First-principles data

HgZnO2 (11-20) surface [P3m1], d_slab = 6.8 Å by PBE0+D3(BJ) => ionization energy 7.4 eV
zincblende GaN by HSE06@PBE => theoretical band gap 2.8 eV; vs lab value: band gap 3.3 eV (zincblende, 0 K, direct)
In3P2As (1 0 0) surface [Imm2], d_slab = 6.3 Å by DFT-PBEsol => electron affinity 4.6 eV
HfS2, 2D sheet by DFT-HSE06 => ionization energy 7.6 eV
InGaSb2 [Cm] by PET-OMat-S (machine-learned potential) => shear modulus (Hill average) 22.15 GPa, Young's modulus (Hill average) 57.01 GPa
K5Cl3Br2 (1 0 0) surface [C2/m], d_slab = 19.9 Å by DFT-r2SCAN => mean distance to the nearest neighbour 3.110 Å, distance between the film's outermost nuclei 19.73 Å, shortest distance between two atoms 2.920 Å
GeBiSbSe4 [R3m], 2D sheet, 1-layer by rev-vdW-DF2 (remark: doubtful) => ionization energy 5.1 eV
Cd4TeSe2S [P-42m] by Stillinger-Weber (force field) => bulk modulus 52 GPa
B19 WIr (1 0 0) surface [Pmma], d_slab = 13.3 Å by DFT-r2SCAN => mean distance to the nearest neighbour 2.660 Å, distance between the film's outermost nuclei 11.09 Å, shortest distance between two atoms 2.633 Å
CoNiSi4 (11-20) surface [R-3m], d_slab = 3.7 Å by DFT-PBE => work function 4.8 eV
SnSi2 (0 1 0) surface [Imm2], 18.6-Å-thick slab passivated with hydrogen by HSE06@PBE => ionization energy 4.7 eV
Na2TaNbS6 [R3] by LAK => electron effective mass 0.55 electron masses
GeSi2N4 [P21/m], neutral missing silicon atom (VSi) (site 1 of 2), cell size N_atoms = 28 by DFT-PBE => mean outward shift of the defect site's first shell of neighbours 0.118 Å, largest shift of a host atom 0.204 Å
GeSiO4 [Pmn21], (100) surface, 5.6 Å film by DFT-PBE (remark: doubtful: it includes the strain energy of another functional's geometry) => surface energy 0.8 J/m²
Al6As2PSb3 [Cm] by DFT-PBEsol => formation energy -0.2 eV per atom
Li2PtH4 [I4/mmm] by PW91 (remark: doubtful) => hole mass (harmonic mean over directions) 1.244 m_e